Simulation summary

clinopyroxene ZnSiO3 (space group C2/c), O vacancy, site 8f at 0.12 0.09 0.64, in the growth that favours it most | r2SCAN with HSE06 band edges (remark: further charges may be stable; From another starting structure this defect rearranged the whole cell, so a lower form exists, its energies are upper limits, and its levels may be wrong) | formation energy with Fermi level at valence band top (charge +2) -4.35 eV | formation energy with Fermi level at valence band top (charge +1) -0.53 eV | formation energy with Fermi level at valence band top (charge 0) 1.92 eV